Simulation summary

Crystal & Space group & Functional & E$_{form}$ [eV per atom] \\
\hline
PtSi$_2$As$_2$ & P2$_1$/c & DFT-r2SCAN & -0.2 \\
NiCs$_2$O$_3$ & Cmcm & r2SCAN+U & -1.1 \\
In2WN4 & Fd-3m & r2SCAN+rVV10 & -0.2 \\
Zn$_3$SeS$_2$ & Imm2 & DFT-r2SCAN & -0.9 \\
CdI$_2$O$_6$ & P2$_1$/c & r2SCAN+rVV10 & -0.6 \\
Cu$_2$K$_3$SiAs$_3$ & P-62m & r2SCAN+rVV10 & -0.4 \\
Mg$_3$P$_8$ & C2 & DFT-r2SCAN & -0.4 \\
HgAgBa$_4$GeAs & P4/mmm & r2SCAN+rVV10 & -0.8 \\
Lu$_4$Li$_3$KSi$_4$O$_{16}$ & P1 & r2SCANh & -3.2 \\
FeSrBa$_4$Sb$_2$O$_{12}$ & Fmm2 & r2SCAN+U & -2.5 \\
Ru$_4$Zr$_3$Sc & R-3m & DFT-r2SCAN & -0.7 \\
Hf$_2$Ba$_2$Si$_3$O$_{12}$ & P2$_1$2$_1$2$_1$ & DFT-r2SCAN & -3.4 \\